At the r2SCAN on PBEsol geometries level, Ge randomly substituted for Al in cubic aluminium (Al) (Fm-3m) (25.0 per 100 lattice sites) shows an approx. Al share of PDOS(E_F) of 56 % and an approx. Ge share of PDOS(E_F) of 44 %.